First-principles data

- Sc in place of one Si atom 5.4 Å below the Si-terminated C49-TiSi2(021) surface, axes a < c < b: BEEF-vdW on rescaled rev-vdW-DF2 geometries (remark: the same calculation in rev-vdW-DF2 missed its lab check on pure metals; the real surface would probably be partly covered by its own adatoms) substitution energy E_sub (Sc on the Si site, elemental solid reference states) 1.09 eV
- ordered Hf0.5Zr0.5O2 [Pc], gallium substitutional on hafnium adjacent to a carbon substitutional on oxygen, -3 charge state, polar o-phase, Hf and Zr ordered on alternate (001) planes, O site with O–Hf = 2.12–2.24 Å (×2) and O–Zr = 2.15–2.26 Å (×2): DFT-r2SCAN Bader charge of one Zr atom 3.8 Å from the defect center 2.67 e, Bader charge of one Zr atom 4.0 Å from the defect center 2.65 e
- Ga-Zn-O in the amorphous phase (Ga:Zn at. ratio 1:1), O atom (bonded to 1 Ga and 2 Zn; 3.74 Å from the defect) at an O vacancy holding one H (charge +1; as H on metal; the missing O was bonded to 1 Ga and 2 Zn; nearest metals Zn at 1.6 Å, Zn at 1.9 Å, Ga at 2.8 Å, Ga at 3.2 Å and Ga at 3.4 Å): DFT-r2SCAN (remark: such values missed their lab check; a learned potential made the glass; includes a lasting rearrangement of the glass) NQCC C_Q for ¹⁷O 4.31 MHz, quadrupolar asymmetry parameter ηQ 0.77
- W(110) with a terrace Cl coverage of 0.9 nm⁻², etch step *WO + *Cl → WOCl(g) (the W is an adatom, and takes Cl from the terrace), simulation cell with a 1.13 nm² cross-section parallel to the surface: rev-vdW-DF2//r2SCAN+rVV10 (remark: not checked against measurements) ΔE_rxn before desorption of the products -0.55 eV
- adsorbed AlH(CH3)2 → adsorbed Al(CH3)2 + adsorbed H on η2-CuAl(001) with Al/Cu termination, lattice axes labelled so that b < c < a: r2SCAN+rVV10//rev-vdW-DF2 (remark: the same calculation in rev-vdW-DF2 missed its lab check) activation barrier relative to the adsorbed reactant 0.74 eV, transition-state energy referenced to the vapour-phase reactant -1.29 eV
- diamond-cubic germanium, substitutional silicon impurity adjacent to a substitutional carbon impurity, at the measured lattice, charge 0, C3v symmetry, local vibrational mode: the 4th highest of 4: DFT-r2SCAN mode frequency (harmonic) 324 1/cm, harmonic LVM frequency (defect carbon as ¹³C instead of ¹²C) 323 1/cm, harmonic frequency with the defect's ²⁸Si replaced by ³⁰Si 318 1/cm
- F loss from adsorbed IrF6 to give IrF5* and F* on the Al/Ir termination of IrAl(110) after preadsorption of 2.9 CH3CH(CH2)CH3/nm², 1.02 nm² of surface per periodic cell: optB88-vdW//rev-vdW-DF2 (remark: the same calculation in rev-vdW-DF2 missed its lab check on clean surfaces' barriers; the clean surface's value is doubtful) change in apparent activation energy relative to the clean surface, both measured from the gas phase -0.90 eV
- a-HfO2 (6.7 OH/nm²), surface O atom (bonded to Hf, and to Al of the adsorbate; 1.3 Å below the adsorbate-free surface's top heavy atom) beside the adsorbed product of the step O-H* + AlCl3 → O-AlCl2* + HCl, coverage 0.84 × 10¹⁴ cm⁻²: HSE06 ΔSCF on r2SCAN+rVV10 geometries (remark: its lab check passed, but had no case like this; one small patch, and a learned potential made the glass; the product may have lower forms) BE(O 1s) relative to E_vac of the surface prior to adsorption (single-line experimental calibration) 534.11 eV, O 1s binding energy shift relative to the substrate peak -0.24 eV
- interstitial hydrogen near the interface between SiO2 and Ge(001), d = 4.2 Å into Ge, interface 2, q = +1: bonded to 2 Ge, q = -1: bonded to 1 Ge, EF at VBM of Ge, referenced to H2 molecules: HISS (remark: one site in one model; its depth differs with its charge; not checked against measurements) formation energy of the +1 charge state 0.91 eV, formation energy of the -1 charge state 2.10 eV
- clean In0.5Ga0.5As(110), surface Ga atom (bonded to 2 As, and to O of the adsorbate; 0.8 Å below the adsorbate-free surface's top heavy atom) beside adsorbed atomic O, coverage 0.69 × 10¹⁴ cm⁻²: r2SCAN ΔSCF on r2SCAN+rVV10 geometries (remark: its lab check passed, but had no case like this; the alloy is an ordered stand-in; its calibration, in a metal, may not carry over; a bond of the surface opens) BE(Ga 2p3/2) relative to E_vac of the surface prior to adsorption (single-line experimental calibration) 1122.07 eV
- reaction Rh(EtCp)(CO)2* + O* → Rh(cyclo[C(CHCH3)CHCHCHCH])(CO)2* + OH* on Rh(111) precovered with 7.6 O per nm², 1.57 nm² of surface per periodic cell: optB88-vdW//rev-vdW-DF2 (remark: the same calculation in rev-vdW-DF2 missed its lab check on clean surfaces' barriers; the layer rearranges into a higher form than its reference, and a lower one may exist; the layer has a lower arrangement that the search missed; the search may have missed a lower arrangement of the layer) ΔE‡ from the separately adsorbed reactants 0.69 eV
- a-In–Ga–Zn–O with cation ratio In:Ga:Zn = 3:1:2, O atom (of those within 4 Å) whose 1s level changes most at an O vacancy (charge 0): r2SCAN with half a core hole (remark: such values missed their lab check; a learned potential made the glass; some sites may ionize in a larger cell; some sites include a lasting rearrangement of the glass) spectral center of mass of the oxygen K-edge XAS within 528–548 eV, after 1 eV broadening and alignment to the measured ZnO peak, mean over 24 sites 538.60 eV, center of gravity of the O K-edge absorption spectrum between 528 and 548 eV (broadened by 1 eV, calibrated against the measured peak of ZnO, lowest of 24 sites) 538.14 eV, spectral centre of mass of the O K-edge absorption (528 to 548 eV, 1 eV smearing, calibrated using the measured peak of ZnO, maximum among 24 sites) 539.25 eV, site-to-site variation (1σ) in the O K-edge XAS centroid energy across 24 sites 0.27 eV, spectral centroid Ec of the O K-edge absorption over 528–548 eV at 1 eV broadening, calibrated using the measured ZnO peak and averaged over the 5 sites with 3 In + 1 Zn coordination 538.49 eV, normalized first moment of the O K-edge absorption spectrum over 528–548 eV (1 eV broadening, calibrated to the measured ZnO peak, 5-site average for O bound to 1 In, 1 Ga and 2 Zn) 538.70 eV
- 2H-molybdenum diselenide, scandium substitutional on molybdenum: DD-RSH-CAM (remark: this method missed its lab check) most positive thermodynamically stable charge state 0.00 e
- cleavage of the Mo–O bond by aqueous OH⁻ in the MoO2(OH)-OMoO2OH cluster model of MoO3, +1 explicit H2O, [etchant] = 1 M, hydrolytic route: PBE0-D3(BJ)/SMD//B3LYP-D4 (remark: this method missed its lab check; the change with temperature is unreliable; the metal has fewer neighbors than in many solids, so may react far more easily than its film; the metal may hold too few waters; with so few waters the barrier may be far off; ωB97M-V's barriers on metals are below measured ones; forms with a further bridge, which can be much lower, were left out) common logarithm of the transition-state theory (TST) rate per bond per second in 1 molar etchant at 80 °C 9.7
- h-boron nitride [P63/mmc], silicon substitutional on boron adjacent to a beryllium substitutional on boron, at the measured lattice, charge 0, atom: Si with 4 N at 1.62 to 2.01 Å, part of the defect: DFT-r2SCAN QTAIM atomic charge of Si in the ground state 3.04 e
- Mo(OH)Cl4* → MoCl4* + OH* on the Mo/Si-terminated tetragonal MoSi2(110) surface: harmonic transition-state theory on RPBE//rev-vdW-DF2 log₁₀ of the forward rate constant kf (s⁻¹) at 200 °C 6.3, log₁₀ of the forward rate constant kf (s⁻¹) at 300 °C 7.5, log₁₀ of the forward rate constant kf (s⁻¹) at 400 °C 8.4, log₁₀(k_−1/s⁻¹), reverse step, per site with θ = 1 for each reacting adsorbate, T = 300 °C 5.4
- gas-phase formation of SiH2ClI and SiI(CH3)3 from SiH2I2 and SiCl(CH3)3 via ligand exchange: PBE0-D3(BJ)//ωB97X-D3(BJ) (remark: not checked against measurements) enthalpy barrier at 298 K with respect to the free reactants on the singlet potential energy surface 154.1 kJ/mol
- (101)-oriented α-cristobalite SiO2 with a single-silanol surface concentration of 4.9 × 10¹⁴ cm⁻², C atom (in C8H21N2Sn; bonded to 3 H and N; one of 4 alike) of the adsorbed product of the step O-H* + Sn(tBu)(NMe2)3 → O-Sn(tBu)(NMe2)2* + HNMe2, coverage 0.61 × 10¹⁴ cm⁻²: PBEsol ΔSCF on r2SCAN+rVV10 geometries (remark: its lab check passed, but had no case like this; the product may have lower forms) BE(C 1s) relative to E_vac of the surface prior to adsorption (single-line experimental calibration) 291.34 eV
- zircon (ZrSiO4), vacancy on the oxygen sublattice adjacent to a phosphorus substitutional on silicon, charge state +1: DFT-r2SCAN (remark: such values missed their lab check) initial-state O 1s core-level shift ΔEB with respect to the perfect crystal for the atom at 1.9 Å from the defect centre 0.87 eV, ΔEB(O 1s) relative to the perfect crystal (initial state, mean of 2 atoms 2.1 Å from the defect centre) 0.72 eV, ΔEB(O 1s) relative to the perfect crystal (initial state, mean of 2 atoms 2.9 Å from the defect centre) 0.34 eV, ΔEB(O 1s) relative to the perfect crystal (initial state, mean of 2 atoms 3.0 Å from the defect centre) 0.41 eV, initial-state O 1s core-level shift ΔEB with respect to the perfect crystal for the atom at 3.1 Å from the defect centre 0.60 eV, initial-state Si 2p core-level shift ΔEB with respect to the perfect crystal for the atom at 3.3 Å from the defect centre 0.29 eV
- gaseous ZnH(SMe), name: hydrido(methanethiolato)zinc: binary-encounter-Bethe (BEB) theory on G0W0 levels//ωB97X-D3(BJ) (remark: not checked against measurements) 70 eV total electron ionisation (EI) cross-section 10.8 Å², 100 eV total electron ionisation (EI) cross-section 10.4 Å², 200 eV total electron ionisation (EI) cross-section 8.35 Å², 500 eV total electron ionisation (EI) cross-section 5.15 Å², 1000 eV total electron ionisation (EI) cross-section 3.23 Å²
- the aqueous cleavage of the Ge-N bond of GeF3-NHGe(OH)3 (a cluster model of the oxidised surface of a nitride of Ge) by acid hydrolysis with H3O⁺, 3 further explicit waters, etchant at 1 mol/L, associative path: ωB97M-V/SMD//B3LYP-D4 (remark: this method missed its lab check; the change with temperature is unreliable; probably too high, as the hydronium must stay beside the bond) maximum Gibbs energy rise from the reactants or any on- or off-path minimum to a later transition state at 80 °C 55.3 kJ/mol, common logarithm of the transition-state theory (TST) rate per bond per second in 1 molar etchant at 80 °C 4.7, maximum Gibbs energy rise from the reactants or any on- or off-path minimum to a later transition state at 160 °C 62.1 kJ/mol, common logarithm of the transition-state theory (TST) rate per bond per second in 1 molar etchant at 160 °C 5.5
- rutile (titanium dioxide), palladium substitutional on titanium, charge +2, spin 1, about Cs symmetry, nucleus: Ti with 6 O at 1.81 to 2.14 Å, 2.14 Å from the atom with the most spin: DFT-HSE06 (remark: hardly checked against measurements for such a metal; a lower, rearranged state exists) ⁴⁷Ti hyperfine matrix eigenvalue with the smallest absolute value 2.92 MHz, ⁴⁷Ti principal hyperfine coupling constant (intermediate in magnitude) 3.10 MHz, ⁴⁷Ti hyperfine matrix eigenvalue with the largest absolute value 3.10 MHz, core spin-polarisation contribution to the ⁴⁷Ti Fermi contact term -0.80 MHz
- the aqueous cleavage of the Si-Si bond of Si(OH)2-Si on an edge of a ten-atom cage cut from silicon and capped with H, as on a (100) face (a cluster model of silicon) by water (helped by NH3), 3 further explicit waters, etchant at 1 mol/L, associative path: ωB97M-V/SMD//B3LYP-D4 (remark: this method missed its lab check; the change with temperature is unreliable) largest free energy barrier at 80 °C measured from the reactants or any preceding minimum 59.1 kJ/mol, common logarithm of the transition-state theory (TST) rate per bond per second in 1 molar etchant at 80 °C 4.1
- β-Si3N4(0001) with 6.0 NH2 and 6.0 NH per nm², reaction N-H* + SiMe2Cl2 → N-SiMe2Cl* + HCl (first ligand exchange), 1.50 nm² cell: HSE06-D3(BJ)//r2SCAN+rVV10 (remark: not checked against measurements; other bonds change too) reaction energy with reactants and products at infinite separation -0.09 eV, reaction energy ΔEr before product desorption, referenced to the separated reactants -1.21 eV, desorption energy of the gas-phase product 1.12 eV